First-principles data

| Formula | Case | Method | Remark | Result |
|---|---|---|---|---|
| a free-standing (111) film of 5 cation layers cut from polar orthorhombic (Pca21) HfO2 | polar axis c, with 2 × (OH⁻ added on the positive face and H⁺ added on the negative face) per 45 Å² cell | r2SCAN+rVV10 | not checked against measurements; sensitive to the arrangement of H; the k-mesh can miss a band edge | electron affinity (EA) based on the bulk conduction band edge, on the face with positive polarisation charge 0.65 eV; χ (bulk CBM, P⁻ surface) 0.58 eV |
| a free-standing (001) film of 6 cation layers cut from tetragonal (P42/nmc) Hf0.5Zr0.5O2 | indexed on a 3.6 × 3.6 × 5.2 Å cell, Hf and Zr in alternate planes, with 2 HF taken up on each face per 26 Å² cell | one-shot HSE06 on r2SCAN+rVV10 orbitals and geometries | not checked against measurements; it may have no barrier to the lower form; sensitive to the arrangement of H; only metastable; the k-mesh can miss a band edge | mean electron affinity χ of the two faces, referenced to the bulk conduction band minimum 2.71 eV |
| free-standing (-101) slab of monoclinic (P21/c) ZrO2 with 8 cation layers | with 1 × (3 O replaced by 2 N) on each face per 35 Å² cell | r2SCAN+rVV10 | not checked against measurements; the k-mesh can miss a band edge | mean electron affinity χ of the two faces, referenced to the bulk conduction band minimum 2.77 eV |
| free-standing TiO2(100) thin film (rutile, P42/mnm, 6 cation layers) | 2×2 cell, with 3 × (O replaced by NH) on each face per 54 Å² cell | r2SCAN+rVV10 | not checked against measurements; sensitive to the arrangement of H; the k-mesh can miss a band edge | electron affinity from the bulk band edge for the surface with the higher vacuum level 4.03 eV; electron affinity from the bulk CBM at the surface with the lower vacuum level 4.00 eV |